{"compound": "monoclinic diarsenic triselenide", "system": "Ti interstitial defect", "method": "r2SCAN+rVV10 with HSE06 band edges", "remark": "a lower state may be missing; less sure for a partly filled d or f shell; a charge may not be stable; an unsure finite-size correction", "(4+/3+) level relative to the valence band maximum [eV]": 0.09, "(4+/3+) level's depth below the conduction band minimum [eV]": 1.91}
{"compound": "interstitial Hf inside the layer in free-standing monolayer 1T-HfSe2", "method": "r2SCAN+rVV10", "remark": "a shallow level, mostly set by the cell's size; depends on the cell's size; the same atoms are lower as another defect; such values missed their lab check", "(1+/0) level relative to the valence band maximum [eV]": 0.78, "donor ionization energy (1+/0) [eV]": 0.17, "vacuum-aligned ε(+1/0) [eV]": -5.12}
{"compound": "monoclinic gallium sesquioxide", "system": "Mg interstitial defect", "method": "DD-RSH-CAM + a hydrogenic model with r2SCAN's band mass", "remark": "a lower state may be missing; the host's gap may be too wide; this method missed its lab check", "(2+/1+) level relative to the valence band maximum [eV]": 5.62, "(2+/1+) level's depth below the conduction band minimum [eV]": 0.12, "(1+/0) level relative to the valence band maximum [eV]": 5.71, "donor ionization energy (1+/0) [eV]": 0.03}
{"compound": "an extra Ru atom in amorphous Si3N4", "system": "mean over cells' lowest sites", "method": "DD-PBE0 on r2SCAN geometries", "remark": "not checked against measurements; a learned potential made the glass; the guest binds to a flaw of the glass in some cells; charge or spin leaves the guest in some cells; an electronic state is unsure; inside a band", "(4+/3+) level relative to the valence band maximum [eV]": -0.19}
{"compound": "3C-carborundum", "system": "Ni on the Si site, net spin 0 μB at charge +2 and 1 μB at charge +1", "method": "HISS", "remark": "this method missed its lab check", "(2+/1+) level relative to the valence band maximum [eV]": 0.10, "(2+/1+) level's depth below the conduction band minimum [eV]": 2.66}
{"compound": "zircon-type hafnium(IV) silicate", "system": "C interstitial defect", "method": "G0W0 from r2SCAN + r2SCAN relaxation energies", "remark": "a lower state may be missing; an unsure finite-size correction; the host's gap may be too narrow; not converged with the cell's size; not checked against measurements", "(4+/2+) level relative to the valence band maximum [eV]": 3.45}
{"compound": "gallium mononitride", "system": "Ga monovacancy, in its lowest form at each charge", "method": "HSE06", "remark": "the spin is unsure; not checked against measurements", "(1+/0) level relative to the valence band maximum [eV]": 0.69, "pressure dependence of the (+1/0) level above E_V, d(E_T − E_V)/dP [meV/GPa]": -24, "pressure dependence of the (+1/0) level depth below E_C, d(E_C − E_T)/dP [meV/GPa]": 62}
{"compound": "monoclinic hafnium(IV) oxide", "system": "Co on the Hf site, net spin 3 μB at charge +2 and 2 μB at charge +1, in a metastable form at charge +1", "method": "HSE06", "remark": "the same atoms are lower as another defect; the spin is unsure; the host itself traps this carrier about as well", "(2+/1+) level relative to the valence band maximum [eV]": 0.39, "(2+/1+) level's depth below the conduction band minimum [eV]": 5.32}
{"compound": "β-trisilicon tetranitride", "system": "As interstitial defect", "method": "r2SCAN with HSE06 band edges", "remark": "a lower state may be missing; the host's gap may be too narrow", "(1-/3-) level relative to the valence band maximum [eV]": 4.43, "(1-/3-) level's depth below the conduction band minimum [eV]": 1.34}
{"compound": "diamond cubic Si", "space_group": "Fd-3m", "system": "Fe on Si's site", "method": "r2SCAN with HSE06 band edges", "remark": "less sure for a partly filled d or f shell; this method missed its lab check", "acceptor ionization energy (0/1-) [eV]": 0.79, "(0/1-) level's depth below the conduction band minimum [eV]": 0.35}
{"compound": "2H-MoSe2", "space_group": "P63/mmc", "system": "interstitial Al", "method": "DD-RSH-CAM", "remark": "a lower state may be missing; a charge may not be stable; this method missed its lab check", "(3+/2+) level relative to the valence band maximum [eV]": 0.05, "(3+/2+) level's depth below the conduction band minimum [eV]": 1.34}
{"compound": "LiNbO3-type lithium metatantalate", "system": "Ru on the Ta site", "method": "HSE06", "remark": "less sure for a partly filled d or f shell; a charge may not be stable; the host's gap is unsure", "(3+/2+) level relative to the valence band maximum [eV]": 0.79, "(3+/2+) level's depth below the conduction band minimum [eV]": 4.70, "(2+/1+) level relative to the valence band maximum [eV]": 1.00, "(2+/1+) level's depth below the conduction band minimum [eV]": 4.49}
{"compound": "3R-moly disulfide", "space_group": "No. 160", "system": "Hf on the Mo site", "method": "HSE06", "remark": "spin-orbit coupling matters here, and is left out; less sure for a partly filled d or f shell", "(1-/2-) level relative to the valence band maximum [eV]": 0.55, "(1-/2-) level's depth below the conduction band minimum [eV]": 0.79}
{"compound": "2H-tungsten(IV) selenide", "system": "As on the W site", "method": "G0W0 from r2SCAN + r2SCAN+rVV10 relaxation energies", "remark": "not converged with the cell's size; not checked against measurements", "acceptor ionization energy (0/1-) [eV]": 0.58}
{"compound": "Ti substituting for W in free-standing monolayer 2H-WS2", "method": "rev-vdW-DF2", "remark": "such values missed their lab check", "acceptor ionization energy (0/1-) [eV]": 0.64, "(0/1-) level's depth below the conduction band minimum [eV]": 1.22, "vacuum-aligned ε(0/-1) [eV]": -5.29, "(1-/2-) level relative to the valence band maximum [eV]": 1.71, "(1-/2-) level's depth below the conduction band minimum [eV]": 0.16, "vacuum-aligned ε(-1/-2) [eV]": -4.22}
{"compound": "bixbyite diindium trioxide", "space_group": "No. 206", "system": "Br on the O site", "method": "DD-RSH-CAM + a hydrogenic model with r2SCAN's band mass", "remark": "the host's gap may be too wide; this method missed its lab check", "(1+/0) level relative to the valence band maximum [eV]": 3.65, "donor ionization energy (1+/0) [eV]": 0.03}
{"compound": "Hf vacancy (V_Hf) in an unsupported 1T-HfS2 monolayer", "method": "r2SCAN+rVV10", "remark": "one charge is never the lowest in HSE06 (negative U); such values missed their lab check", "(1-/2-) level relative to the valence band maximum [eV]": 1.06, "(1-/2-) level's depth below the conduction band minimum [eV]": 0.56, "vacuum-aligned ε(-1/-2) [eV]": -5.65}
{"compound": "an extra Ru atom in amorphous SiBCN with 8% H", "system": "mean over cells' lowest sites", "method": "DD-PBE0 on r2SCAN geometries", "remark": "not checked against measurements; the glass is a bond-switching model; the guest binds to a flaw of the glass in some cells; charge or spin leaves the guest in some cells; this method may prefer other sites; inside a band", "(4+/3+) level relative to the valence band maximum [eV]": -0.24}
{"compound": "wurtzite AlN", "space_group": "P63mc", "system": "interstitial C", "method": "G0W0 from r2SCAN + r2SCAN relaxation energies", "remark": "a lower state may be missing; the host's gap may be too narrow; not converged with the cell's size; not checked against measurements", "(2+/1+) level relative to the valence band maximum [eV]": 2.33, "(1-/2-) level relative to the valence band maximum [eV]": 4.68}
{"compound": "γ-indium(II) selenide", "space_group": "No. 160", "system": "Cu interstitial defect", "method": "r2SCAN+rVV10 with HSE06 band edges + a hydrogenic model with r2SCAN's band mass", "remark": "a lower state may be missing; less sure for a partly filled d or f shell", "(1+/0) level relative to the valence band maximum [eV]": 1.14, "donor ionization energy (1+/0) [eV]": 0.02}
{"compound": "in-layer Te interstitial defect in free-standing ML 2H-MoTe2", "method": "dielectric-dependent range-separated hybrid r2SCAN", "remark": "the same atoms are lower as another defect; such values missed their lab check", "(1+/0) level relative to the valence band maximum [eV]": 0.66, "donor ionization energy (1+/0) [eV]": 1.25, "vacuum-aligned ε(+1/0) [eV]": -4.74, "acceptor ionization energy (0/1-) [eV]": 1.52, "(0/1-) level's depth below the conduction band minimum [eV]": 0.39, "vacuum-aligned ε(0/-1) [eV]": -3.88}
{"compound": "wurtzite beryllium monoxide", "system": "As on the O site", "method": "r2SCAN with HSE06 band edges", "remark": "an unsure finite-size correction; the host's gap may be too narrow; this method missed its lab check", "(5+/3+) level relative to the valence band maximum [eV]": 2.15, "(5+/3+) level's depth below the conduction band minimum [eV]": 7.41, "(3+/2+) level relative to the valence band maximum [eV]": 2.22, "(3+/2+) level's depth below the conduction band minimum [eV]": 7.35}
{"compound": "carbon", "space_group": "No. 227", "system": "substitutional Os dopant, in its lowest form at each charge", "method": "HSE06", "acceptor ionization energy (0/1-) [eV]": 5.09, "pressure dependence of the (0/-1) level above E_V, d(E_T − E_V)/dP [meV/GPa]": 4, "pressure dependence of the (0/-1) level depth below E_C, d(E_C − E_T)/dP [meV/GPa]": 1}
{"compound": "interstitial O in amorphous In-Ga-Zn-O with an In:Ga:Zn atomic ratio of 10:1:1", "system": "at a site where it rests at charge 0 as a peroxide ion, with O bonded to In at 2.09 Å, In at 2.24 Å, and O bonded to Zn at 2.06 Å, In at 2.14 Å", "method": "HSE06", "remark": "a learned potential made the glass; not checked against measurements, and a related check on crystals missed; one site in one model", "(0/2-) level relative to the valence band maximum [eV]": 1.41}
{"compound": "aluminium antimonide", "system": "Cl on the Sb site", "method": "HSE06", "remark": "spin-orbit coupling matters here, and is left out", "(2+/0) level relative to the valence band maximum [eV]": 0.73, "(2+/0) level's depth below the conduction band minimum [eV]": 1.02}
{"compound": "interstitial O in amorphous In-Ga-Zn oxide (In:Ga:Zn = 1:3:2)", "system": "mean over sites", "method": "HSE06", "remark": "a learned potential made the glass; not checked against measurements, and a related check on crystals missed", "(0/2-) level relative to the valence band maximum [eV]": 1.54}
{"compound": "ferroelectric lithium metaniobate", "system": "W interstitial defect", "method": "G0W0 from r2SCAN + r2SCAN relaxation energies", "remark": "a lower state may be missing; spin-orbit coupling matters here, and is left out; less sure for a partly filled d or f shell; the host's gap is unsure; the guest may have taken a host atom's site; not converged with the cell's size; not checked against measurements", "(2+/0) level relative to the valence band maximum [eV]": 4.17}
{"compound": "anatase (titanium(IV) oxide)", "system": "W interstitial defect", "method": "DD-RSH-CAM", "remark": "a lower state may be missing; spin-orbit coupling matters here, and is left out; less sure for a partly filled d or f shell; this method missed its lab check", "(4+/3+) level relative to the valence band maximum [eV]": 3.66, "(4+/3+) level's depth below the conduction band minimum [eV]": 1.00, "(3+/2+) level relative to the valence band maximum [eV]": 4.02, "(3+/2+) level's depth below the conduction band minimum [eV]": 0.64}
{"compound": "B4C", "space_group": "Cm", "system": "interstitial As", "method": "DD-RSH-CAM", "remark": "a lower state may be missing; this method missed its lab check", "(1-/3-) level relative to the valence band maximum [eV]": 3.51, "(1-/3-) level's depth below the conduction band minimum [eV]": 0.51}
{"compound": "ordered Hf0.5Zr0.5O2", "space_group": "No. 4", "system": "Au on the Zr site, an ordered alloy", "method": "DD-RSH-CAM", "remark": "spin-orbit coupling matters here, and is left out; less sure for a partly filled d or f shell", "(2-/3-) level relative to the valence band maximum [eV]": 4.08, "(2-/3-) level's depth below the conduction band minimum [eV]": 2.66}
{"compound": "zinc telluride", "system": "Si on the Zn site", "method": "HSE06", "remark": "spin-orbit coupling matters here, and is left out; a charge may not be stable", "(2+/1+) level relative to the valence band maximum [eV]": 0.99, "(2+/1+) level's depth below the conduction band minimum [eV]": 1.33, "(1+/0) level relative to the valence band maximum [eV]": 1.06, "donor ionization energy (1+/0) [eV]": 1.27}
{"compound": "ordered In0.125Al0.875N", "space_group": "No. 8", "system": "Nb on the In site, an ordered alloy", "method": "DD-RSH-CAM", "remark": "less sure for a partly filled d or f shell", "(2+/1+) level relative to the valence band maximum [eV]": 3.25, "(2+/1+) level's depth below the conduction band minimum [eV]": 1.98, "(1+/0) level relative to the valence band maximum [eV]": 4.04, "donor ionization energy (1+/0) [eV]": 1.19}